First-principles data

Within r2SCAN, Y₂AsP (space group R3̄m, #166) is found to have a density of 4.95 g/cm³, a cohesive energy of 5.46 eV/atom and a states at Fermi level of 0.077 per eV per atom.